r²SCAN+rVV10 gives rhombohedral Dy3Se2 [R-3m, #166] (remark: 4f moments left out) a highest magnetic moment on any atom of 0.16 μ_B, a saturation magnetization of 0.09 T and an absolute DOS spin polarization at E_F of 40 %. r²SCAN predicts that the (114) tetragonal ordered Hf0.5Ti0.5Ru surface [P4/mmm, #123] has a surface energy of 2.80 J m-2. r²SCAN+rVV10 predicts that orthorhombic InBiS [Pnma, #62] has a ρ of 6.84 g cm⁻³, an E_hull (compound itself excluded from the hull) of -6 meV atom⁻¹ and a cohesive energy E_c of 3.23 eV per atom. r²SCAN predicts that rhombohedral WBi15Y16O48 [R3, #146] has a ρ of 7.39 g cm⁻³, an E_hull (compound itself excluded from the hull) of 133 meV atom⁻¹ and a cohesive energy E_c of 5.57 eV per atom.